Task: estimate the ωB97X-D3(BJ) result for the AlF3···SiH3N(CH3)2 reactant complex on the gas-phase ligand-exchange pathway to Al(N(CH3)2)F2 + SiH3F (spin multiplicity 1).
Answer: d(Si–F) for the bond formed by the reaction 3.31 angstrom and Mayer bond index of the Si-F bond that the reaction creates 0.00